According to r²SCAN+rVV10 with PBEsol's Born charges and ε∞, perovskite SrHfO3 with 1 C for Hf in 8 formula units (stress-free, space group P1, pseudocubic axes a ≤ b ≤ c, single domain at 0 K and fixed strain) (remark: this method missed its lab check) has a lowest eigenvalue of ε(0) of 21.1, a middle eigenvalue of ε$_{static}$ of 21.6 and a static relative permittivity ε$_r$ (maximum principal value) of 26.7.
According to r²SCAN, an O atom (bonded to 3 Ga; 3.13 Å from the defect) at an O vacancy (charge 0; the missing O was bonded to 1 In, 1 Ga and 1 Zn; nearest metals In at 1.3 Å, Ga at 1.7 Å, Zn at 3.2 Å, In at 3.4 Å and Zn at 3.5 Å) in amorphous indium gallium zinc oxide with an atomic ratio of In:Ga:Zn = 1:2:1 (remark: such values missed their lab check; a learned potential made the glass; includes a lasting rearrangement of the glass) has a C_Q (e²qQ/h) of ¹⁷O of 5.45 MHz and an EFG asymmetry parameter η of 0.44.
According to PW6B95-D3(BJ)//ωB97X-D3(BJ), the reactant complex of the gas-phase ligand exchange IrCl(CO)3 + Al(C2H5)3 → Ir(C2H5)(CO)3 + Al(C2H5)2Cl (singlet) (remark: not checked against measurements) has a H − H(separated reactants) at 298 K of -62.5 kJ/mol.
According to r²SCAN on r²SCAN+rVV10 geometries, reacted HBr (split into Br (on Al) and H (on O)) on hydroxylated α-Al$_2$O$_3$(1$\bar{1}$02) substrate with 4.1 × 10¹⁴ terminal and 4.1 × 10¹⁴ bridging OH groups per cm² (coverage 0.82 per nm²) (remark: other products may be lower) has a vacuum level with the adsorbate relative to that of the adsorbate-free surface of 0.19 eV.
At the rev-vdW-DF2 level, Zr in place of one Mo atom 2.5 Å below the Mo(111) surface shows a height of Zr relative to the top atomic plane of the clean surface of -2.47 Å, a Zr displacement from the ideal lattice site of 0.01 Å, a shortest Zr–Mo distance of 2.61 Å, an atoms-in-molecules (AIM) charge of zirconium of 1.05 e and a maximum relaxation distance of any host atom of 0.14 Å.
According to PBE0-D3(BJ)/SMD//B3LYP-D4, water attack on SiH$_3$-OH with Si–O bond rupture under aqueous conditions (3 further explicit waters, in pure water, associative path) (remark: this method missed its lab check; the change with temperature is unreliable) has a log10 of the Eyring rate constant per bond (s⁻¹) in pure water at 80 °C of -1.0 and a log10 of the Eyring rate constant per bond (s⁻¹) in pure water at 160 °C of 0.1.
At the PBEsol on HSE06 geometries level, Zn on La's site in hexagonal La2O3 (P-3m1) (charge +1, spin 1, about Cs symmetry, nucleus: O with 1 Zn at 2.00 Å and 3 La at 2.45 to 2.63 Å, 3.1 Å from the atom with the most spin) (remark: a lower, rearranged state exists) shows an isotropic part of the ¹⁷O hyperfine tensor of -3.42 MHz, an anisotropic ¹⁷O hyperfine coupling constant b (A∥ = a + 2b) of -5.67 MHz, an e²qQ/h for ¹⁷O of -2.15 MHz and a site spin magnetisation (Voronoi-cell integration) of 0.150 electrons.
According to r²SCAN+rVV10, a 6-atom Ti cluster on Si(111), with one CH3 on each top Si atom (remark: this method missed its lab check; reactions weren't searched for, so a lower one may exist) has an energy difference E(surface bonds broken) − E(lowest intact form) of -7.90 eV.
According to r²SCAN, the point defect $\mathrm{Re_{Zn}}$ in B4 ZnO (net spin 2 μB at charge +3 and 3 μB at charge +2) (remark: such values missed their lab check) has an E$_{rel}$ (q = +3, from the q = +2 geometry) of 1.16 eV, a S$_{HR}$ in charge state +3, from the geometry of charge state +2 of 47, a ħΩ (charge +3, +3/+2 configuration coordinate) of 21 meV and a ħΩ (charge +2, +3/+2 configuration coordinate) of 20 meV.
At the HSE06-D3(BJ)//r²SCAN+rVV10 level, the reaction F* + H* → HF(g) (recombinative desorption) at facing atoms of two dimer rows (Ge-F and Ge-H) on otherwise H-passivated Ge(001)-2×1 surface (2.56 nm² cell) (remark: r2SCAN+rVV10 missed its lab check on barriers; a state with two lone dangling bonds may have a lower, spin-polarized form) shows an activation energy barrier (E$_a$) of 2.26 eV, an activation energy of the reverse reaction starting from the adsorbed products of 0.58 eV and an overall barrier height, largest energy difference between any state and a later, higher one, counting desorption of 2.26 eV.
At the optB88-vdW//rev-vdW-DF2 level, adsorbed CH$_3$C(O)CHC(CH$_2$)O → adsorbed CH$_3$CCHC(CH$_2$)O + adsorbed O on η2-CuAl(001) with Al/Cu termination, lattice axes labelled so that b < c < a (remark: not checked against measurements) shows a Δ$_r$E for separately adsorbed species of -0.29 eV.
According to TASK, Sn_Zn defect near the interface between amorphous Al$_2$O$_3$ and the amorphous InGaZn$_4$O$_7$ beneath it (1.4 Å into the amorphous InGaZn4O7 from interface 2, at a site bonded to 4 O) (remark: one site in one model; a metastable level in HSE06; the glass itself may hold the carrier; includes a wider rearrangement of the stack; not converged with the cell's size; the same calculation in HSE06 missed its lab check) has a (+2/+1) charge transition level above the VBM of amorphous InGaZn$_4$O$_7$ of 2.03 eV.